Crystal & Symmetry & System & Method & Remark & Result & experimental value \\
\hline
NiCuIn$_{4}$ & P4/mmm, tetragonal & keeping the NiAgIn$_{4}$ lattice & rev-vdW-DF2 & - & density of states within about 0.2 eV of the Fermi level 0.424 states/eV per atom & - \\
SrPdCu$_{2}$ & R$\bar{3}$m, rhombohedral & - & MACE-MPA-0 (machine-learned potential) & - & shear modulus (Hill average) 20.75 GPa; Young's modulus (Hill average) 55.30 GPa; elastic constant C11 120.8 GPa; elastic constant C12 64.97 GPa; elastic constant C13 16.97 GPa; elastic constant C33 82.69 GPa & - \\
HfTaGe & Fmmm, orthorhombic & - & DFT (PBEsol) & - & density of states within about 0.2 eV of the Fermi level 0.526 states/eV per atom; shear modulus (Hill average) 111.4 GPa; Young's modulus (Hill average) 275.8 GPa; Drude plasma energy (mean over directions) 3.998 eV; resistivity times mean free path, ρλ (mean over directions) 14.61 10⁻¹⁶ Ω m²; Poisson's ratio (Hill average) 0.237 & - \\
MoS$_{2}$ & R$\bar{3}$m, rhombohedral & - & PBEsol+DMFT & - & largest lasting moment of a d shell in the paramagnet 0.107 μB; largest instantaneous moment of a d shell 1.778 μB; mass enhancement of the quasiparticles 1.099 & - \\
Sc$_{3}$Se$_{2}$S$_{2}$ & C2/m, monoclinic & +1% biaxial strain parallel to (001) & HISS+SOC & - & volume 21.4 Å³/atom & - \\
ordered Sc$_{0.5}$Ga$_{0.25}$Al$_{0.25}$N & P4/mmm, tetragonal & - & WC & doubtful: the gap is so narrow that the bands may be inverted & electron effective mass 0.29 m_e & - \\
Ta2Ti3Mn & R-3m & - & SevenNet-l3i5 (machine-learned potential) & without LO-TO splitting & highest zone-center phonon 311 cm-1 & - \\
LaPtNiGa & R3m, rhombohedral & - & r2SCAN meta-GGA & - & density of states within about 0.2 eV of the Fermi level 0.599 states/eV per atom; mean Fermi velocity 4.771 10⁵ m/s; Drude plasma energy (mean over directions) 5.080 eV; Drude plasma energy (in the basal plane) 5.579 eV; Drude plasma energy (along c) 3.894 eV; resistivity times mean free path, ρλ (mean over directions) 11.35 10⁻¹⁶ Ω m² & - \\
Au$_{2}$SnBr$_{6}$ & R$\bar{3}$, rhombohedral & pressurized to 4 GPa & HSE06+D3 & without LO-TO splitting & highest zone-center phonon 224 cm-1 & - \\
ordered In$_{1.25}$Ga$_{0.25}$Al$_{0.5}$O$_{3}$ & P1, triclinic & +2% biaxial strain parallel to (100) & r2SCAN meta-GGA & - & static dielectric constant 12.3 & - \\
polar orthorhombic HfO$_{2}$ & Pca2$_{1}$, orthorhombic & - & HSE06 hybrid DFT & - & calculated band gap 6.08 eV & HfO2 (amorphous): band gap = 5.7 eV (electron energy loss spectroscopy) \\
ZnAlPSe & R3m & - & MN15-L & - & hole mass (harmonic mean over directions) 0.379 m_e & - \\
Ca$_{2}$BiSbO$_{6}$ & C2/m, monoclinic & - & HSE06 hybrid DFT & - & formation energy -2.02 eV/atom & - \\
NbPtSi2 & P4/nmm & - & PBEsol+SOC & - & density of states within about 0.2 eV of the Fermi level 0.503 states/eV per atom & - \\
VAg & P4/nmm, tetragonal & keeping the TiAg lattice & vdW-DF & - & magnetic moment 0.50 μB/atom & - \\
In$_{2}$BP$_{3}$ & Imm2, orthorhombic & - & DFT (PBEsol) & without LO-TO splitting & highest zone-center phonon 689 cm-1 & - \\